Calculated properties

Formula	Case	Theory	Remark	Fraction of the band's vibrational character from the assigned motion [%]
α-cristobalite SiO₂(101) with a single-silanol density of 4.9 nm⁻²	band of the rock of CH3 bonded to N (the 4th highest in wavenumber of 4 such; 3 modes per cell) at the reacting site after the step Hf-O-H* + SiH(NMe2)3 → Hf-O-SiH(NMe2)2* + HNMe2 (earlier: HfCl4 binds at O-H and loses Cl as HCl, then H2O replaces the grafted group's Cl with OH, releasing HCl (three times)), 1.6 nm² supercell	r²SCAN+rVV10	the product may have lower forms	78